Simulation summary

rocksalt ZnTe by PET-MAD-S 1.6 (machine-learned potential) => θD from elastic constants 249.3 K; vs measured: ZnTe (F-43m): Debye temperature 220 K
PbAl2SnO6 (space group Fm-3m) by PET-OMat-S (machine-learned potential) => VRH shear modulus G 77.31 GPa, E_Hill 197.9 GPa, elastic stiffness c11 226.8 GPa, elastic stiffness c12 111.5 GPa, elastic stiffness c44 94.12 GPa, νH 0.280
ZnSiN2 (space group P3m1), ε = +1.6% along [1-100], all other strain components zero by GGA-PBEsol => lowest ω_opt(Γ) (< 0 if imaginary) 161.8 cm^-1
Cu2SeSO8 (space group Amm2) by GGA-PBEsol => lattice constant a 6.480 Å, length of lattice vector b 5.386 Å, cell parameter along the c axis 7.872 Å, volumetric mass density 4.426 g/cm^3, average nearest-neighbour interatomic distance 1.637 Å
PdCuAl2 (space group P-3m1) by EAM (force field) (remark: without LO-TO splitting) => highest optical phonon frequency at Γ 258 cm^-1
Ca2F3Cl (space group R3m) by GGA-PBEsol => average electron effective mass 0.54 m_0
YInTe2Cl2, 2D form, strained +4.8% along both in-plane axes by GGA-PBEsol => directional harmonic mean hole mass ⟨1/mh*⟩⁻¹ 0.876 m_0
Ta2Be (space group I4/mcm), in the unit cell of Ta2Si by GGA-PBEsol => average nearest-neighbour interatomic distance 2.592 Å, mean distance between the beryllium site and the 10 closest atoms 2.606 Å